DFT results

Mo4Co2CuNi in Pmm2 | SevenNet-0 (machine-learned potential) | atomic volume: 13.2 Å^3/atom
C5H12Cl2N2Pd in P212121, at 1.5 GPa | HSE06 | computed direct gap Eg,dir: 3.818 eV
HgFe in P4/mmm | GAM (remark: not the ground state; doubtful) | DOS within ~0.4 eV of EF: 1.788 states/eV per atom | maximum atom-resolved spin moment: 3.137 μB | MAE per atom (> 0 for easy axis): -0.003 meV atom⁻¹ | magnetocrystalline anisotropy energy density (positive for an easy axis): -0.029 MJ/m³ | orbital contribution to the magnetic moment of the most magnetic element: 0.171 μB
LaPd6Sb in P4/mmm | HSE06 (remark: doubtful: it includes the strain energy of another functional's geometry) | heat of formation: -0.77 eV/atom